DFT results

strontium calcium selenide SrCa₂Se₃ [Immm, #71]
functional: r2SCAN and r2SCAN+rVV10
largest ω_LO among the polar modes: 254 1/cm

intermetallic Ca₄Cu₃Zn [Pmm2, #25]
functional: r2SCAN meta-GGA
highest phonon energy ħω_max: 24 meV

ZnZrNb2O8 [P2], at 300 K
functional: r2SCAN meta-GGA
wavenumber below which vibrational modes carry 50% of the heat current: 70 1/cm
wavenumber below which vibrational modes carry 90% of the heat current: 254 1/cm

Bi4O7 [P-1], at 300 K
functional: r2SCAN meta-GGA
phonon frequency at 50% of cumulative κ_lat (grain size 100 nm): 51 1/cm
phonon frequency at 90% of cumulative κ_lat (grain size 100 nm): 339 1/cm

wurtzite gallium(III) phosphide [P6₃mc, #186]
functional: r2SCAN meta-GGA
low-frequency dielectric constant: 11.1
experiment: GaP (zincblende, F-43m): static permittivity 11.1 (298 K)

intermetallic BaAuSn₃ [I4mm, #107]
functional: r2SCAN meta-GGA
T_c using a Morel–Anderson pseudopotential μ* of 0.10: 0.00 K
T_c using a Morel–Anderson pseudopotential μ* of 0.16: 0.00 K

barium yttrium silver selenide BaYAgSe₃ [Cmcm, #63]
functional: r2SCAN+rVV10
percent change in lattice parameter a per 1% change in volume: 0.27
per cent change in b-axis length for a unit-cell volume change of 1 per cent: 0.42
linear strain along c (%) per 1% increase in volume: 0.32

orthorhombic PdSe2 [Pbca]
functional: r2SCAN with spin–orbit coupling
remark: The undoped crystal's own electrons and holes change the coefficient by 10 μV/K or more up to 10²⁰ per cm³ at 300 K, up to 10²⁰ at 600 K and up to 10²⁰ at 900 K, and the second set's often at heavier doping and lower temperature too. Those values, of which some even have their sign reversed, hang on the overlap, and on giving electrons and holes the same relaxation time. r2SCAN can close a real gap. HSE06 gives these bands a gap of 0.57 eV
intrinsic conductivity per unit relaxation time (σ/τ) at room temperature: 2.9 ×10¹⁸ per Ω m s
intrinsic conductivity per unit relaxation time (σ/τ) at T = 600 K: 7.0 ×10¹⁸ per Ω m s
intrinsic conductivity per unit relaxation time (σ/τ) at T = 900 K: 12 ×10¹⁸ per Ω m s